Calculated properties

| crystal | system | theory | remark | log10(rate/s⁻¹) per free site, from the gas at 1 Torr and 25 °C | log10(rate/s⁻¹) per free site, from the gas at 1 Torr and 250 °C | log10(rate/s⁻¹) per free site, from the gas at 1 Torr and 600 °C | log10 of the first-order rate constant in s⁻¹ for reaction of the adsorbed reactant at 25 °C | log10 of the first-order rate constant in s⁻¹ for reaction of the adsorbed reactant at 250 °C | log10 of the first-order rate constant in s⁻¹ for reaction of the adsorbed reactant at 600 °C |
|---|---|---|---|---|---|---|---|---|---|
| α-cristobalite SiO2(101) with 4.9 single silanols per nm² | etch step (*CH2)2(*O)SiF + CH3F(g) → (*CH2)(*O)SiF2 + *CH2(CH3) (CH3F breaking the Si-C back bond; CH2 in place of two of the site's O neighbours), 1.63 nm² cell | transition-state theory on ωB97M-V//r2SCAN+rVV10 | r2SCAN+rVV10 missed its lab check on barriers | -52.0 | -28.9 | -16.3 | -48.6 | -22.9 | -9.1 |